Simulation summary

## CsCo2P2 (I4/mmm, #139), uniaxially strained by +0.8% along [001]
PET-OMat-S (machine-learned potential) results
energy relative to the unstrained structure: 0.216 meV per atom
applied uniaxial stress (σ > 0 for tension): 0.412 GPa

## BaYSe2F (P4/mmm, #123), (001) plane strained biaxially by -1%
GGA-PBEsol results
energy relative to the unstrained structure: 2.611 meV per atom
average of the two in-plane principal stresses (tension taken as positive): -1.623 GPa

## ordered ZnS0.4Se0.2Te0.4 (R3m, #160), uniaxially strained by +0.5% along [1-100]
GGA-PBEsol results
energy relative to the unstrained structure: 0.137 meV per atom
applied uniaxial stress (σ > 0 for tension): 0.378 GPa

## Ca4SSe3 (Cmmm), -3.6% biaxial strain in the (001) plane, other dimensions held
r²SCAN results
energy relative to the unstrained structure: 29.56 meV per atom
average of the two in-plane principal stresses (tension taken as positive): -5.646 GPa

## Rb2AsOF5 (I4mm, #107), (110) plane strained biaxially by +1%
vdW-DF2 results
energy relative to the unstrained structure: 0.073 meV per atom
average of the two in-plane principal stresses (tension taken as positive): 0.271 GPa

## ordered Ga0.4Al0.6As0.6Sb0.4 (Imm2, #44), (001) plane strained biaxially by -1.5%
GGA-PBEsol results
energy relative to the unstrained structure: 3.506 meV per atom
average of the two in-plane principal stresses (tension taken as positive): -1.516 GPa

## wurtzite-derived Mg2PN3, (100) plane strained biaxially by -1%
r²SCAN results
energy relative to the unstrained structure: 1.995 meV per atom
average of the two in-plane principal stresses (tension taken as positive): -2.971 GPa

## ordered Ge0.625Si0.375 (Cm, #8), (010) plane strained biaxially by +2%
GFN1-xTB (tight binding) results
energy relative to the unstrained structure: 8.127 meV per atom
average of the two in-plane principal stresses (tension taken as positive): 2.701 GPa

## AgBS2 (I-42d, #122), (001) biaxial strain, ε_∥ = -3%, ε_⊥ = 0
GGA-PBEsol results
energy relative to the unstrained structure: 24.28 meV per atom
average of the two in-plane principal stresses (tension taken as positive): -8.669 GPa

## InGa3NP2As (Pmm2, #25), (001) plane strained biaxially by +3%
DFT-LDA results
energy relative to the unstrained structure: 13.54 meV per atom
average of the two in-plane principal stresses (tension taken as positive): 3.654 GPa

## chalcopyrite CuGaS2, (001) plane strained biaxially by +0.75%
r²SCAN results
energy relative to the unstrained structure: 0.676 meV per atom
average of the two in-plane principal stresses (tension taken as positive): 0.766 GPa

## Ga4AlP3As2 (R3m), -3% biaxial strain in the (10-10) plane
r²SCAN results
energy relative to the unstrained structure: 22.12 meV per atom
average of the two in-plane principal stresses (tension taken as positive): -5.740 GPa